First-principles data

- amorphous InGaZnO4 of low density (4.75 g/cm³), O atom (bonded to 1 In, 1 Ga and 1 Zn; 3.48 Å from the defect) at an O vacancy holding one H (charge +1; as H on metal; the missing O was bonded to 1 Ga and 2 Zn; nearest metals Ga at 1.8 Å, Zn at 2.1 Å, Zn at 2.8 Å, In at 3.1 Å and Ga at 3.7 Å): r2SCAN meta-GGA (remark: such values missed their lab check; a learned potential made the glass) quadrupole coupling C_Q of ¹⁷O 4.53 MHz, field-gradient asymmetry η 0.54
- amorphous In-Ga-Zn-O (In:Ga:Zn = 4:2:3), O atom (bonded to 3 In at 2.04 to 2.12 Å), quenched structure 2, no defects: HSE06 on r²SCAN geometries (remark: such values missed their lab check; a learned potential made the glass) quadrupole coupling C_Q of ¹⁷O 6.53 MHz